{"formula": "Fe2CoMnNi4", "sg": "Pmmm", "xc": "DFT-PBEsol", "atomic volume [Å³/atom]": 11}